DFT results

According to PBEsol on HSE06 geometries, a Si atom occupying a Hf lattice site adjacent to a Si atom occupying a Hf lattice site (Si(Hf)–Si(Hf)) in ordered Hf0.5Zr0.5O2 (Pc, No. 7) (polar orthorhombic phase, Hf and Zr in alternate (001) planes, charge +1, spin 1/2, about C1 symmetry, nucleus: Zr with 7 O at 2.04 to 2.33 Å, 2.33 Å from the atom with the most spin) (remark: a lower, rearranged state exists) has a CQ(⁹¹Zr) of -33.8 MHz and an integrated spin magnetization in the atom's Voronoi volume of -0.005 electrons.